Computed values

The point defect Li_Zn in Zn5TeSe4 in I-4m2 (4e site (0, 0, 0.4)) was studied in HSE06, where its (−1/0) defect level above the top of the valence band equals 0.09 eV and its (−1/0) defect level below the bottom of the conduction band equals 1.98 eV.

The point defect V_Zn in 2H-zinc(II) sulfide was studied in HSE06 (remark: further charges may be stable), where its (0/+2) defect level above the top of the valence band equals 0.62 eV, its (0/+2) defect level below the bottom of the conduction band equals 2.81 eV, its (−1/0) defect level above the top of the valence band equals 0.88 eV, its (−1/0) defect level below the bottom of the conduction band equals 2.56 eV, its (−2/−1) defect level above the top of the valence band equals 1.03 eV and its (−2/−1) defect level below the bottom of the conduction band equals 2.40 eV.

Within r²SCAN with HSE06 band edges, As on Ge's site in hexagonal-diamond Ge in P63/mmc (remark: further charges may be stable) is found to have a (0/+1) defect level above the top of the valence band of 0.38 eV and a (0/+1) defect level below the bottom of the conduction band of 0.01 eV. Measurements on Ge (Fd-3m) find a defect level below the conduction band of 0.013 eV (for As, donor, substitutional).

The Al_Sn-N_O complex in tetragonal rutile tin(IV) oxide was studied in HSE06 (remark: Al_Sn–N_O(+3) has rearranged away from the named sites), where its (+3/+4) defect level above the top of the valence band equals 1.24 eV, its (+3/+4) defect level below the bottom of the conduction band equals 1.60 eV, its (−1/+3) defect level above the top of the valence band equals 1.76 eV and its (−1/+3) defect level below the bottom of the conduction band equals 1.08 eV.

Within DD-RSH-CAM, Se vacancy in Mg2HgCdSe4 in I-42m (remark: further charges may be stable) is found to have a (0/+2) defect level above the top of the valence band of 1.59 eV and a (0/+2) defect level below the bottom of the conduction band of 0.99 eV.

Within HSE06, the point defect N_S in Ba4SeS3 in Cmmm (Wyckoff position 2d (0, 0, 0.5)) is found to have a (−1/0) defect level above the top of the valence band of 2.00 eV and a (−1/0) defect level below the bottom of the conduction band of 0.99 eV.

Within r²SCAN+rVV10 with HSE06 band edges, S vacancy in KLaS2 in R-3m (remark: further charges may be stable) is found to have a (+1/+2) defect level above the top of the valence band of 2.02 eV, a (+1/+2) defect level below the bottom of the conduction band of 1.46 eV, a (0/+1) defect level above the top of the valence band of 3.23 eV and a (0/+1) defect level below the bottom of the conduction band of 0.25 eV.

The point defect N_O in Bi7Ta3O18 in P1 (1a position with (x, y, z) = (0.12, 0.51, 0.43)) was studied in HSE06, where its (−1/+1) defect level above the top of the valence band equals 0.93 eV and its (−1/+1) defect level below the bottom of the conduction band equals 2.73 eV.